First-principles data

crystal & case & theory & remark & result \\
\hline
reconstructed adsorbate-free β-Si3N4(0001) & one impact of a neutral 35 eV Ar atom, perpendicular incidence, impact site 0.1 Å from the centre of the largest hollow among the top atoms, path missing N (1.7 Å below the top) by 0.24 Å and Si (1.9 Å below the top) by 1.54 Å, slab temperature 0 K & r2SCAN molecular dynamics & one trajectory, not a mean & final kinetic energy of the remaining atoms after 305 fs 4.71 eV; end-of-run PE gain (after 305 fs) 4.87 eV; heat carried away to the surrounding material via damping during the entire 305 fs simulation 21.17 eV \\
chlorinated monoclinic-phase HfO2(-111), 2.3 nm⁻² terminal Cl plus 6.9 nm⁻² bridging Cl & one impact of a neutral 50 eV Ar atom, normal incidence, b(Cl) = 0.48 Å and b(Hf) = 1.72 Å, with Cl 1.1 Å above and Hf 0.6 Å below the top, Ts = 0 K & r2SCAN molecular dynamics & one trajectory, not a mean & final kinetic energy of the remaining atoms after 385 fs 13.55 eV; end-of-run PE gain (after 385 fs) 17.79 eV; heat carried away to the surrounding material via damping during the entire 385 fs simulation 16.08 eV \\